DFT results

With SevenNet-0 (machine-learned potential), we obtain for Cu<sub>3</sub>Co<sub>5</sub>Fe<sub>2</sub> in P3m1 a C<sub>44</sub> of 29.60 GPa, a Hill-averaged Poisson ratio of 0.343, a polycrystalline longitudinal elastic wave velocity v<sub>l</sub> of 4.398 km s⁻¹, a transverse sound velocity v<sub>t</sub> of the polycrystalline aggregate of 2.148 km s⁻¹ and a Debye temperature Θ<sub>D</sub> from the average sound velocity of 320.4 K.